According to HSE06, with r2SCAN's spin-orbit correction, orthorhombic InSbS$_{3}$ (Pnma) has a calculated photodiode band gap of 2.10 eV.
According to HSE06, with r2SCAN's spin-orbit correction, hexagonal yttrium indium oxide (P6$_{3}$cm) has a calculated photodiode band gap of 3.57 eV.
At the HSE06, with r2SCAN's spin-orbit correction level, Ag3CdI3 (C2/m) shows a calculated photodiode band gap of 1.06 eV.
At the HSE06, with r2SCAN's spin-orbit correction level, orthorhombic HgBeS$_{2}$ (Pna2$_{1}$) (wavelength: 355, thickness: 2000, diameter: 50, bias: 3, gap: HSE06, bands: semilocal) shows a calculated photodiode band gap of 2.61 eV.
At the HSE06, with r2SCAN's spin-orbit correction level, wollastonite-type calcium metagermanate (wavelength: 193, thickness: 2000, diameter: 50, bias: 3, gap: HSE06, bands: semilocal, electron mobility: 32) (remark: with an input set by hand) shows a calculated photodiode band gap of 5.42 eV.
According to HSE06, with r2SCAN's spin-orbit correction, monoclinic TlTeI$_{3}$ (P2$_{1}$/c) (wavelength: 355, thickness: 2000, diameter: 50, bias: 3, gap: HSE06, bands: semilocal) has a calculated photodiode band gap of 1.58 eV.
According to HSE06, with r2SCAN's spin-orbit correction, beta-NaFeO2-type zinc germanium nitride has a calculated photodiode band gap of 3.28 eV.
According to HSE06, with r2SCAN's spin-orbit correction, Sc2TeO6 (P321) (wavelength: 248, thickness: 2000, diameter: 50, bias: 3, gap: HSE06, bands: semilocal) has a calculated photodiode band gap of 4.97 eV.
At the HSE06, with r2SCAN's spin-orbit correction level, monoclinic InAl$_{2}$P$_{3}$ (Cc) shows a calculated photodiode band gap of 2.29 eV.
According to HSE06, with r2SCAN's spin-orbit correction, tetragonal tin diselenide (SnSe$_{2}$) (I-42d) has a calculated photodiode band gap of 2.12 eV.
At the HSE06, with r2SCAN's spin-orbit correction level, wurtzite-stannite Cu$_{2}$HgGeS$_{4}$ (Pmn2$_{1}$) shows a calculated photodiode band gap of 1.22 eV.
At the HSE06, without spin-orbit coupling level, Na2ZnO2 (P21/c) shows a calculated photodiode band gap of 3.09 eV.
At the HSE06, with r2SCAN's spin-orbit correction level, tetragonal Ag$_{2}$MgGeTe$_{4}$ (I-42m) shows a calculated photodiode band gap of 0.62 eV.
According to HSE06, with r2SCAN's spin-orbit correction, orthorhombic NbICl$_{3}$ (Immm) has a calculated photodiode band gap of 1.98 eV.
According to HSE06, with r2SCAN's spin-orbit correction, CdGa4Sb4Se (R3m) (wavelength: 940, thickness: 600, diameter: 5, bias: 1.2, gap: HSE06, bands: hse06, hole mobility: 45) (remark: with an input set by hand) has a calculated photodiode band gap of 0.59 eV.
At the HSE06, without spin-orbit coupling level, orthorhombic Zn$_{2}$VN$_{3}$ (Cmc2$_{1}$) shows a calculated photodiode band gap of 2.35 eV.
At the HSE06, with r2SCAN's spin-orbit correction level, PbS2 (R-3m) shows a calculated photodiode band gap of 0.87 eV.
At the HSE06, with r2SCAN's spin-orbit correction level, monoclinic LaSbS$_{3}$ (P2$_{1}$/c) shows a calculated photodiode band gap of 2.24 eV.
At the HSE06, with r2SCAN's spin-orbit correction level, Al4GeO8 (C2/m) shows a calculated photodiode band gap of 5.95 eV.
According to HSE06, without spin-orbit coupling, orthorhombic Pr$_{2}$ThS$_{5}$ (Pnma) (remark: 4f levels left out) has a calculated photodiode band gap of 2.22 eV.
At the HSE06, with r2SCAN's spin-orbit correction level, Pb2Ga2S5 (Pbca) shows a calculated photodiode band gap of 1.97 eV.
At the HSE06, with r2SCAN's spin-orbit correction level, Hg3MoO6 (P-1) (wavelength: 250, thickness: 2000, diameter: 50, bias: 3, gap: HSE06, bands: semilocal) shows a calculated photodiode band gap of 2.43 eV.